DFT results

Calculations on Cu₂InGaTe₄ (I4̄) with HSE06 with spin–orbit coupling yield an undoped Seebeck coefficient at 600 K in the density-of-states scattering model of -819 uV/K and an undoped Seebeck coefficient at 900 K in the density-of-states scattering model of -527 uV/K. With r²SCAN with spin–orbit coupling, we obtain for half-Heusler LiAlSi (remark: The undoped crystal's own electrons and holes change the coefficient by 10 μV/K or more up to 10¹⁹ per cm³ at 600 K and up to 10²⁰ at 900 K, and the second set's often at heavier doping and lower temperature too. Those values hang on the gap, and on giving electrons and holes the same relaxation time. r2SCAN usually makes a gap too narrow. HSE06 gives these bands a gap of 0.47 eV) an undoped Seebeck coefficient at 300 K in the density-of-states scattering model of -160 uV/K, an undoped Seebeck coefficient at 600 K in the density-of-states scattering model of -95 uV/K and an undoped Seebeck coefficient at 900 K in the density-of-states scattering model of -61 uV/K. Calculations on LiRh2Si2 (P4/mbm) with r²SCAN with spin–orbit coupling (remark: The undoped crystal's own electrons and holes change the coefficient by 10 μV/K or more up to 10²¹ per cm³ at 300 K, up to 10²¹ at 600 K and up to 10²¹ at 900 K, and the second set's often at heavier doping and lower temperature too. Those values hang on the overlap, and on giving electrons and holes the same relaxation time. HSE06 gives these bands no gap) yield an undoped Seebeck coefficient at 300 K in the density-of-states scattering model of -1 uV/K, an undoped Seebeck coefficient at 600 K in the density-of-states scattering model of 3 uV/K and an undoped Seebeck coefficient at 900 K in the density-of-states scattering model of 6 uV/K. Calculations on AgAsTeO₆ (P3̄1c) with r²SCAN with spin–orbit coupling (remark: The undoped crystal's own electrons and holes change the coefficient by 10 μV/K or more up to 10¹⁸ per cm³ at 600 K and up to 10¹⁹ at 900 K, and the second set's often at heavier doping and lower temperature too. Those values, of which some even have their sign reversed, hang on the gap, and on giving electrons and holes the same relaxation time. r2SCAN usually makes a gap too narrow. HSE06 gives these bands a gap of 2.06 eV) yield an undoped Seebeck coefficient at 600 K in the density-of-states scattering model of -642 uV/K and an undoped Seebeck coefficient at 900 K in the density-of-states scattering model of -417 uV/K. Calculations on ErAlGe (Cmcm) with r²SCAN with spin–orbit coupling (remark: The undoped crystal's own electrons and holes change the coefficient by 10 μV/K or more up to 10²¹ per cm³ at 300 K, up to 10²¹ at 600 K and up to 10²¹ at 900 K, and the second set's often at heavier doping and lower temperature too. Those values hang on the overlap, and on giving electrons and holes the same relaxation time. r2SCAN can close a real gap) yield an undoped Seebeck coefficient at 300 K in the density-of-states scattering model of -1 uV/K, an undoped Seebeck coefficient at 600 K in the density-of-states scattering model of 0 uV/K and an undoped Seebeck coefficient at 900 K in the density-of-states scattering model of 0 uV/K. Calculations on ilmenite-type CuVO₃ (R3̄) with HSE06 with spin–orbit coupling yield an undoped Seebeck coefficient at 900 K in the density-of-states scattering model of -473 uV/K. Calculations on CuInP2Se6 (P-31c) with r²SCAN with spin–orbit coupling (remark: The undoped crystal's own electrons and holes change the coefficient by 10 μV/K or more up to 10¹⁹ per cm³ at 600 K and up to 10²⁰ at 900 K, and the second set's often at heavier doping and lower temperature too. Those values, of which some even have their sign reversed, hang on the gap, and on giving electrons and holes the same relaxation time. r2SCAN usually makes a gap too narrow. HSE06 gives these bands a gap of 1.22 eV) yield an undoped Seebeck coefficient at 300 K in the density-of-states scattering model of -844 uV/K, an undoped Seebeck coefficient at 600 K in the density-of-states scattering model of -382 uV/K and an undoped Seebeck coefficient at 900 K in the density-of-states scattering model of -232 uV/K. Calculations on Sr₄BiNTe (I4mm) with r²SCAN with spin–orbit coupling (remark: The undoped crystal's own electrons and holes change the coefficient by 10 μV/K or more up to 10¹⁸ per cm³ at 900 K, and the second set's often at heavier doping and lower temperature too. Those values hang on the gap, and on giving electrons and holes the same relaxation time. r2SCAN usually makes a gap too narrow. HSE06 gives these bands a gap of 0.94 eV) yield an undoped Seebeck coefficient at 600 K in the density-of-states scattering model of -377 uV/K and an undoped Seebeck coefficient at 900 K in the density-of-states scattering model of -303 uV/K. Calculations on ThGeSe (I4/mmm) with r²SCAN with spin–orbit coupling (remark: The undoped crystal's own electrons and holes change the coefficient by 10 μV/K or more up to 10²¹ per cm³ at 300 K, up to 10²¹ at 600 K and up to 10²¹ at 900 K, and the second set's often at heavier doping and lower temperature too. Those values hang on the overlap, and on giving electrons and holes the same relaxation time. r2SCAN can close a real gap) yield an undoped Seebeck coefficient at 300 K in the density-of-states scattering model of 24 uV/K, an undoped Seebeck coefficient at 600 K in the density-of-states scattering model of 40 uV/K and an undoped Seebeck coefficient at 900 K in the density-of-states scattering model of 39 uV/K. Calculations on MoCoB (Pnma) with HSE06 with spin–orbit coupling yield an undoped Seebeck coefficient at 300 K in the density-of-states scattering model of -5 uV/K, an undoped Seebeck coefficient at 600 K in the density-of-states scattering model of -11 uV/K and an undoped Seebeck coefficient at 900 K in the density-of-states scattering model of -15 uV/K. With HSE06 with spin–orbit coupling, we obtain for Sb₂AsS₂ (C2/m) an undoped Seebeck coefficient at 300 K in the density-of-states scattering model of 45 uV/K, an undoped Seebeck coefficient at 600 K in the density-of-states scattering model of 41 uV/K and an undoped Seebeck coefficient at 900 K in the density-of-states scattering model of 28 uV/K. With r²SCAN+U with spin–orbit coupling, we obtain for SrNiTeO₆ (P312) (remark: The holes are so heavy that they may hop rather than move in bands, which the calculation assumes) an undoped Seebeck coefficient at 900 K in the density-of-states scattering model of -678 uV/K.